Simulation summary

ordered Ge0.75Si0.25 (space group P3m1), neutral Si-on-Ge antisite (Si_Ge) (next to 3 Ge and 1 Si), 36-atom cell, Ge-rich by PET-OMat-S (machine-learned potential) -> ΔEf -0.1 eV
Ge3N4 (space group P31c), O substituting for N (site 4 of 4), 1 in 16 by GGA-PBEsol -> unit-cell edge length a 8.309 Å, lattice parameter c 6.040 Å, average distance from the impurity site to the 3 nearest atoms 1.926 Å, relative change in volume per atom 2.087 %
GaAlPAs (space group R3m), neutral As-on-Al antisite, 28-atom cell, from the pure elements by SevenNet-0+D3(BJ) (machine-learned potential) -> ΔEf 1.5 eV
Hf2V2TiN5 (space group Immm) by GGA-PBEsol -> mean nearest-neighbor separation 2.107 Å, unit-cell edge length a 3.055 Å, lattice parameter b 4.328 Å, lattice parameter c 15.11 Å, mean interatomic distance between vanadium and its 6 nearest neighbouring atoms 2.140 Å
Al4SnO8 (space group C2/m), N incorporated on the O sublattice (N_O) (next to 4 Al), 1 in 24 by GGA-PBEsol -> calculated max. energy gap near EF 2.745 eV, calculated HOMO-LUMO gap 0.463 eV
TiGeO4 (space group Cmmm), (010) surface, 6.5 Å film by GGA-PBE -> surface energy γ 0.6 J m⁻²
ordered WSe0.5Te1.5 (space group C2/m), two-dimensional crystal, 1 layer by GGA-PBEsol -> conduction-band effective mass 0.39 m_0
Al3BiAsSb (space group P3m1), (11-20) surface, 6.4 Å film by GGA-PBEsol -> surface energy γ 0.6 J m⁻²
2H-SnS2 (space group P-3m1), sheet, 4 layers by DFT-LDA -> orientationally averaged effective hole mass (harmonic average) 1.671 m_0
HfSnS4 (space group P3m1), P incorporated on the S sublattice (P_S) (site 3 of 4), 1 in 16 by r2SCAN+D3(BJ) -> total magnetization of the cell 1.002 Bohr magnetons, largest local spin magnetic moment μ_spin 0.263 Bohr magnetons
TiSe (space group P6_3/mmc) by GGA-PBEsol -> heat of formation -1.2 eV/atom; vs experimental value: TiSe (phase not stated): formation enthalpy = -222 kJ/mol (298.15 K, provisional value, uncertainty 42 kJ/mol, phase homogeneity range uncertain, calorimetry)
NaAgAu2F8 (space group I422) by GGA-PBEsol -> max. Γ phonon freq. (computed cell) 558.5 cm^-1, E_mix (ref. AgAuF4 and NaAuF4, both I4/mcm) 0.722 meV/atom, Voigt–Reuss–Hill shear modulus 16.21 GPa, E_Hill 43.11 GPa, polycrystalline Poisson's ratio ν (Hill average) 0.330, speed of sound (longitudinal, polycrystalline) 3.115 km/s
ordered In0.75Al0.25N (space group Pm), Ga incorporated on the Al sublattice (Ga_Al), 1 in 4 by GGA-PBEsol -> calculated max. energy gap near EF 0.279 eV, calculated HOMO-LUMO gap 0.279 eV
Mg2SnSiN4 (space group I-4) by DFT-LDA -> calculated max. energy gap near EF 2.139 eV, calculated HOMO-LUMO gap 2.139 eV
B1 YN(001), 9.7 Å film by r²SCAN -> IP 3.3 eV
Al3As2Sb (space group P3m1) by PBE+D3 -> calculated max. energy gap near EF 0.427 eV, calculated HOMO-LUMO gap 0.427 eV